Calculated properties

At the RPBE on rescaled PBEsol geometries level, the [011]-oriented step edge on the (100) face of cobalt metal (Co) (Fm-3m, No. 225) (obtained from the unreconstructed stepped (7 -1 1) surface with single-layer steps and 8.6 Å terraces) (remark: such dipoles came out smaller than the few measured ones) shows a step dipole moment per period (positive if it lowers the work function) of 0.043 D.